DFT results

Calculations on a Br substitutional on I (Br_I) (3-fold site) in rhombohedral PtPbBi6I12 [#148] (1/24 substitution) with DFT-LDA (remark: doubtful: it includes the strain energy of another functional's geometry) yield a substitution energy of -0.24 eV.
Calculations on C substituting for B in Ta5GaB2 [Fmmm] (1 in 8) with rMS-RPBEl yield a density of states within about 0.4 eV of the Fermi level of 0.432 states/eV per atom.
Calculations on S substituting for Br (next to 1 Ca and 2 Pb) in a sheet of Ca2PbBr6 (1 in 18) with r2SCAN+rVV10 yield a net spin moment of the cell of 1 μB and a largest spin moment on one atom of 0.435 μB.
With PET-OMAD-S (machine-learned potential), we obtain for SrAgAl5Ga [P4mm] a transverse speed of sound in a polycrystal of 2.735 km/s and an elastic Debye temperature of 334.4 K.
Calculations on a neutral missing Ge atom (v_Ge) (site 4 of 11) in orthorhombic SnGe15 [#38] (calculated in a cell of 32 atoms) with r²SCAN yield a mean outward shift of the defect site's first shell of neighbours of -0.236 Å and a largest shift of a host atom of 0.258 Å.
With GGA-PBEsol, we obtain for a neutral missing O atom (v_O) (site 2 of 4) in monoclinic NaLaNiWO6 [#11] (calculated in a cell of 40 atoms) a calculated widest gap near the Fermi level of 0.508 eV and a calculated gap between filled and empty levels of 0.000 eV.
With HSE, we obtain for trigonal CaScCu2Ga2 [#164] a density of states within about 0.4 eV of the Fermi level of 0.363 states/eV per atom.
As measured, Pt (Fm-3m) has a mean surface energy of 2.28 J/m² (solid at melting point). With MEAM (force field), we obtain for the (311) surface plane of Pt (platinum) (film 7.1 angstroms in thickness) a surface energy of 2.15 J/m2.